Calculated properties

HSE06 (partly with r²SCAN force constants) + T-matrix run on zincblende aluminium phosphide, C dopant on an Al site (C_{Al}), q = +1 (remark: not checked against measurements; the defect's scattering is probably a little low; a weak resonance can come from the cell's size) finished: resonance frequency for phonon scattering = 6.6 THz
HSE06 (partly with r²SCAN force constants) + T-matrix run on AlN (aluminum nitride), Ca dopant on an Al site (Ca_{Al}), q = -1 (remark: not checked against measurements; the defect's scattering is probably a little low; a weak resonance can come from the cell's size) finished: resonance frequency for phonon scattering = 4.6 THz
PBEsol (partly with r²SCAN force constants) + T-matrix run on zinc-blende GeSi in F-43m, Re on Ge's site, ordered model, charge -1 (remark: not checked against measurements; the real, disordered material conducts heat much less well) finished: resonance frequency for phonon scattering = 2.0 THz
r²SCAN + T-matrix run on BN (boron nitride) in F-43m, Sb dopant on a B site (Sb_{B}), q = +2 (remark: not checked against measurements; the defect's scattering is probably a little low; a weak resonance can come from the cell's size) finished: resonance frequency for phonon scattering = 5.5 THz
HSE06 (partly with r²SCAN force constants) + T-matrix run on GaAs (gallium(III) arsenide), Al dopant on a Ga site (Al_{Ga}), neutral charge state (remark: not checked against measurements) finished: resonance frequency for phonon scattering = 3.6 THz
HSE06 (partly with r²SCAN force constants) + T-matrix run on zincblende silicon carbide, Ta interstitial (Ta_{i}), q = +3 (remark: not checked against measurements; the defect's scattering is probably a little low; a weak resonance can come from the cell's size; from a small supercell, whose images affect the defect strongly; rough, as a distortion around the defect is nearly unstable) finished: resonance frequency for phonon scattering = 2.9 THz
PBEsol (partly with r²SCAN force constants) + T-matrix run on diamond (carbon), Co at a substitutional site (Co_{C}), q = +1 (remark: not checked against measurements; from a small supercell, whose images affect the defect strongly) finished: resonance frequency for phonon scattering = 7.6 THz
HSE06 (partly with r²SCAN force constants) + T-matrix run on diamond-cubic Ge in Fd-3m, Y on Ge's site, charge -1, Y relaxed off the site (remark: not checked against measurements; from a small supercell, whose images affect the defect strongly; rough, as an atom is too loosely held to be harmonic) finished: resonance frequency for phonon scattering = 1.1 THz
PBEsol (partly with r²SCAN force constants) + T-matrix run on InAs (indium(III) arsenide), vacant As lattice site, q = +3 (remark: not checked against measurements; the defect's scattering is probably a little low; a weak resonance can come from the cell's size; the host's gap nearly or wholly closes in this functional; a lower structure may have been missed; this charge state may not be the stable one) finished: resonance frequency for phonon scattering = 2.2 THz
r²SCAN + T-matrix run on β-silicon nitride in P63/m, Sn dopant on a Si site (Sn_{Si}), neutral charge state (remark: not checked against measurements; this method makes the pure crystal's conductivity far too high) finished: resonance frequency for phonon scattering = 3.8 THz
HSE06 (partly with r²SCAN force constants) + T-matrix run on GaN (gallium(III) nitride), Se dopant on a N site (Se_{N}), q = +1 (remark: not checked against measurements; the defect's scattering is probably a little low; a weak resonance can come from the cell's size) finished: resonance frequency for phonon scattering = 3.3 THz
HSE06 (partly with r²SCAN force constants) + T-matrix run on InP (indium(III) phosphide), Ti dopant on an In site (Ti_{In}), q = +1 (remark: not checked against measurements; the defect's scattering is probably a little low; a weak resonance can come from the cell's size) finished: resonance frequency for phonon scattering = 3.0 THz